Within HSE, Mg₄Se₃S in R3m, #160 is found to have a calculated minimum vertical gap between the valence and conduction bands of 3.69 eV, a calculated SOC-corrected band gap of 3.55 eV and a calculated spin-orbit-corrected direct band-gap energy of 3.55 eV.
CsAuSeS2 in C2/c was studied in HSE, where its calculated minimum vertical gap between the valence and conduction bands equals 2.72 eV, its calculated SOC-corrected band gap equals 2.44 eV and its calculated spin-orbit-corrected direct band-gap energy equals 2.71 eV.